{"formula": "low-density amorphous InGaZnO4 (5.24 g/cm³)", "case": "In atom (with a share of the trapped electrons; neighbours O at 2.10, 2.12, 2.16 and 2.27 Å; nearest metal In at 2.67 Å; 4.92 Å from the defect) at interstitial H (charge -1; as a hydroxyl; nearest metals Ga at 2.6 Å, In at 2.7 Å, In at 2.7 Å, In at 2.9 Å and Zn at 3.0 Å)", "xc": "r²SCAN ΔSCF", "remark": "not checked against measurements; a learned potential made the glass; metals trap two of the electrons, and in HSE06 such forms are almost never as stable as charge +1; includes a lasting rearrangement of the glass; without the cell's charged background, about 0.2 eV higher per unit of positive charge", "core-level In 3d binding-energy shift (relative to its element's mean in the defect-free film) [eV]": -0.57}